PBE0-D3(BJ)/SMD//B3LYP-D4 run on water-phase oxidation of Si-Si in the silicon model cluster SiH2F-SiH3 by H2O2 with the F⁻ anion, 3 more explicit waters, c(etchant) = 1 mol/L, etchant preassembled, oxidation in multiple steps (remark: this method missed its lab check; no saddle was found, so a constrained structure stands in for it) finished: first transition-state free energy with respect to infinitely separated reactants (silicon–oxygen bond formation and hydrogen transfer, 25 °C) = 39.3 kJ/mol
LC-ωPBE-D3(BJ)/SMD//B3LYP-D4 run on water attack on Si(OH)3-F with Si–F bond rupture in aqueous media, associative path, 1 extra explicit water, pure water (remark: this method missed its lab check; in ωB97M-V/SMD it lies below a neighboring minimum, so is no barrier from that side) finished: ΔG_TS1 relative to the sum of the isolated reactants (Si–O bond making, T = 25 °C) = 37.8 kJ/mol